DFT results

Calculations on an O atom (bonded to 1 In and 2 Ga; 2.90 Å from the defect) at interstitial H (charge -1; as H on metal; nearest metals In at 1.8 Å, Zn at 2.1 Å, Ga at 2.7 Å, Zn at 3.1 Å and Ga at 3.5 Å) in amorphous InGaZnO_x (In/Ga/Zn molar ratio 3/2/1) with r2SCAN (remark: not checked against measurements; a learned potential made the glass; usually not the lowest form at this charge; without the cell's charged background, about 0.2 eV higher per unit of positive charge; with the core hole its sign may differ) yield an initial-state O 1s core-level binding energy shift relative to the O average in the defect-free film of -0.22 eV and an initial-state ΔBE(O 1s) vs. the same atom without the defect of -0.03 eV.